Computed values

| Crystal | Symmetry | System | Functional | Result |
|---|---|---|---|---|
| Sr4CaTe5 | I4/mmm | (112) surface, ending in half a plane of CaTe over SrTe | r2SCAN+rVV10 | outer atoms move out from slab middle (Te) -0.12 Å; outer atoms move out from slab middle (Ca) -0.39 Å |
| (110) ScZrN2 surface | P4/mmm | ScZrN2-terminated, with ScZrN2 beneath | r²SCAN | outer atoms move out from slab middle (Zr) -0.11 Å; outer atoms move out from slab middle (N) -0.01 Å; outer atoms move out from slab middle (Sc) -0.08 Å |
| Sr3Au4Si4 | Immm | (010) surface, ending in Sr3Au4Si4 over Sr3Au4Si4 | r²SCAN | outer atoms move out from slab middle (Sr) -0.09 Å; outer atoms move out from slab middle (Au) -0.06 Å; outer atoms move out from slab middle (Si) 0.02 Å |
| BaFe2IrO6(O2) | P-1 | (001) surface, ending in half a plane of Ba over O | r²SCAN | outer atoms move out from slab middle (Ba) -0.24 Å |
| K4Mo2O6S2·3H2O | C2/c | (001) surface, ending in OH over K | r²SCAN | outer atoms move out from slab middle (H) -0.14 Å; outer atoms move out from slab middle (O) -0.07 Å |
| (010) BaMnS2 surface | Cmcm | S-terminated, with Ba beneath | r2SCAN+rVV10 | outer atoms move out from slab middle (S) -0.08 Å |
| (11-20) Cu6Ge surface | R-3m | Cu6Ge-terminated, with Cu6Ge beneath | r²SCAN | outer atoms move out from slab middle (Cu) -0.07 Å; outer atoms move out from slab middle (Ge) 0.27 Å |
| (31-2) Ti2V3C4 surface | C2/m | Ti2V3C4-terminated, with Ti2V3C4 beneath | r²SCAN | outer atoms move out from slab middle (Ti) -0.02 Å; outer atoms move out from slab middle (C) 0.08 Å; outer atoms move out from slab middle (V) -0.15 Å |
| (100) CdC12N2H10Br2 surface | P-1 | Br-terminated, with H beneath | r2SCAN+rVV10 | outer atoms move out from slab middle (Br) 0.12 Å |
| CuSnF6 | P-1 | (010) surface, ending in F over 2 F | r²SCAN | outer atoms move out from slab middle (F) -0.01 Å |
| (20-1) CoV2S4 surface | C2/m | S-terminated, with VS beneath | r²SCAN | outer atoms move out from slab middle (S) 0.07 Å |
| (001) NbVP surface | Pnma | Nb-terminated, with P beneath | r²SCAN | outer atoms move out from slab middle (Nb) -0.23 Å |
| Ca2Au3GaAl4 | P-4m2 | (112) surface, ending in AuAl over Ca2AuGaAl2 | r²SCAN | outer atoms move out from slab middle (Al) -0.16 Å; outer atoms move out from slab middle (Au) -0.31 Å |
| (110) Cs2Ge2Se5 surface | C2/c | Se-terminated, with Cs beneath | r2SCAN+rVV10 | outer atoms move out from slab middle (Se) 0.02 Å |
| SiAsSe3 | R-3 | (10-17) surface, ending in Se over Se (out of SiSe), Si (out of SiSe), Se, As and Se | r2SCAN+rVV10 | outer atoms move out from slab middle (Se) -0.26 Å |
| Mo | Im-3m | (100) surface, ending in Mo over Mo | r²SCAN | outer atoms move out from slab middle (Mo) -0.17 Å |
| (110) Mo2RuB2 surface | Pnnm | Ru-terminated, with Mo beneath | r²SCAN | outer atoms move out from slab middle (Ru) -0.14 Å |
| Ba2FeO3F | P4/nmm | (102) surface, ending in half a plane of O over Fe, half a plane of Ba, O, half a plane of O and F | r2SCAN+U | outer atoms move out from slab middle (O) 0.06 Å |
| (100) SnF4 surface | I4_1/amd | F-terminated, with SnF2 beneath | r²SCAN | outer atoms move out from slab middle (F) -0.21 Å |
| (11-20) Bi6IrO12 surface | R-3 | Bi-terminated, with O and BiO beneath | r²SCAN | outer atoms move out from slab middle (Bi) -0.16 Å |
| (001) LaRhSn2 surface | Cmcm | terminated by a half layer of LaSn2, with Sn beneath | r²SCAN | outer atoms move out from slab middle (La) -0.17 Å |
| (101) marcasite-type RuAs2 surface | Pnnm | As-terminated, with Ru beneath | r²SCAN | outer atoms move out from slab middle (As) -0.10 Å |
| La3InO3 | C2/m | (100) surface, ending in O over In | r²SCAN | outer atoms move out from slab middle (O) -0.25 Å |
| (101) YbGa2Al2 surface | I4/mmm | terminated by a half layer of Yb, with Al beneath | r²SCAN | outer atoms move out from slab middle (Yb) -0.38 Å |